Computed values

Q: What does r²SCAN+rVV10 give for the etch step (*Si)2(*SiH)SiH + H2O2(g) → (*Si)(*SiH)SiH(OH) + *Si(OH) (H2O2 breaking the Si-Si back bond) on Si(100)-(2×1), with one H on each dimer atom (1.18 nm² cell) (remark: not checked against measurements)?
A: The binding energy of the reactant on the surface before reaction (negative if bound) is -0.30 eV and the energy of the product relative to the separated reactants is -4.17 eV.

Q: What does rev-vdW-DF2//r²SCAN+rVV10 give for the reaction PH3(g) + H* → PH2* + H2(g) (exchange with a surface group; the two bonds swap partners) at a surface Si atom on H-covered Si(001)-2×1, with one Ge atom just under the site (lateral cell area of 2.36 nm²) (remark: not checked against measurements)?
A: The pre-reaction adsorption energy, negative when bound is -0.21 eV, the energy of reaction between isolated reactants and isolated products is -0.31 eV, the energy change from separated reactants to products still adsorbed on the surface is -0.35 eV and the desorption energy E$_{des}$ (gaseous product) is 0.04 eV.

Task: estimate the rev-vdW-DF2//r²SCAN+rVV10 result for the etch step (*O)3SiCl + H2O(g) → (*O)2SiCl(OH) + *OH (H2O breaking the Si-O back bond) on α-cristobalite SiO2(101) with 4.9 single silanols per nm² (1.63 nm² cell) (remark: not checked against measurements).
Answer: initial-state adsorption energy E$_{ad}$ (negative for binding) -0.61 eV, energy change on forming the product from the separated reactants -0.04 eV and ΔE$_{rxn}$ (separated reactants → product, best site found) -0.13 eV